Simulation summary

When rhombohedral KPrS$_2$(0001) covered by Ruddlesden-Popper Ba$_2$ZrS$_4$(001) is calculated with r²SCAN+rVV10, the work of separation is 0.22 J/m², the shortest distance across is 3.11 Å and the interface dipole is 0.94 eV.
We ran r²SCAN+rVV10 on cubic SrTiO$_3$(110) covered by tetragonal Ga$_2$Te$_5$(101) and found that its work of separation is 0.78 J/m², its shortest distance across is 1.88 Å and its interface dipole is 0.84 eV.
We ran r²SCAN+rVV10 on P-3m1 MgCl2(0001) on F-43m AlAs(110) and found that its work of separation is 0.15 J/m², its shortest distance across is 3.53 Å and its interface dipole is -0.04 eV.
We ran r²SCAN+rVV10 on F-43m GaP(110) on Pmc21 ScAlN2(110) [wurtzite (10-10)] and found that its work of separation is 1.17 J/m², its shortest distance across is 1.74 Å and its interface dipole is 2.10 eV.
We ran r²SCAN+rVV10 on rhombohedral NaLuS$_2$(10-14) covered by cubic BaO(100) and found that its work of separation is 1.18 J/m², its shortest distance across is 2.15 Å and its interface dipole is -3.11 eV.
We ran r²SCAN+rVV10 on Ir(001) on ZrO2(−111) (baddeleyite structure) (remark: this method failed a lab check: a work of adhesion's change between two substrates) and found that its work of separation is 1.67 J/m², its work of adhesion (at most twice the metal's surface energy) is 1.67 J/m² and its contact angle is 122 degrees.
When β-Mo$_2$N(100) covered by tetragonal WSi$_2$(101) is calculated with r²SCAN+rVV10, the work of separation is 3.14 J/m², the shortest distance across is 2.38 Å and the contact potential is 1.12 eV.
We ran r²SCAN+rVV10 on cubic LuS(100) covered by tetragonal CoSn$_2$(110) and found that its work of separation is 1.47 J/m², its shortest distance across is 2.56 Å and its contact potential is 2.09 eV.